{"compound": "Pt6GaSb", "space_group": "Fm-3m", "method": "optB88-vdW", "density of electronic states g(E) within roughly 0.2 eV on either side of the Fermi level [states/eV per atom]": 0.456}
{"compound": "orthorhombic BaSrSc4S4Se4", "space_group": "C222, No. 21", "method": "r2SCAN meta-GGA", "one-third of the trace of the high-frequency dielectric tensor": 5.058, "static refractive index n(0) averaged over directions": 2.249}